orthorhombic LaAsTe (100) grown on hexagonal ZnO (101̄0) was studied in r2SCAN+rVV10, where its work of separation equals 1.15 J/m², its shortest distance across equals 2.39 Å and its interface dipole equals -2.12 eV.